DFT results

Formula, System, Functional, Remark, Minimum energy thermochemically required for the reaction at 0 K [eV]
the gas-phase ion-pair formation e⁻ + Mg(thd)2 → Mg(thd)⁺ + thd⁻ + e⁻, "thd: 2,2,6,6-tetramethyl-3,5-heptanedionato", PBE0-D3(BJ)//ωB97X-D3(BJ), not checked against measurements, 8.54